{"formula": "a-InGaZnO₄ cooled at a rate of 270 × 10¹² K/s", "case": "Ga atom (with a share of the trapped electrons; neighbours O at 1.85, 1.98, 2.02 and 2.20 Å; nearest metal In at 2.74 Å; 1.72 Å from the defect) at an O vacancy (charge 0; the missing O was bonded to 1 In, 2 Ga and 1 Zn; nearest metals In at 1.2 Å, Ga at 1.7 Å, Ga at 2.3 Å, Zn at 2.6 Å and In at 3.6 Å)", "xc": "HSE06 ΔSCF on r2SCAN geometries", "remark": "not checked against measurements; a learned potential made the glass", "core-level Ga 2p binding-energy shift (relative to its element's mean in the defect-free film) [eV]": -0.37}